Computed values

Task: estimate the r2SCAN result for interstitial H at the coincidence interface of Al₃Sc(111) with N-terminated wurtzite AlN(0001̄) (one solute atom per 1.16 nm², matched at 4:13 surface cells, rotated by 13.9°, AlN strained by 3.2% and 3.2%) (remark: not checked against measurements; an idealized interface, with no sites tried inside the AlN; on the faces it's nearly two separate defects; the conductor would break within itself first; the fracture surfaces are metastable).
Answer: free-surface segregation energy from an interstitial site in bulk Al3Sc (negative if bound) (solute on the Al3Sc fracture surface) -1.42 eV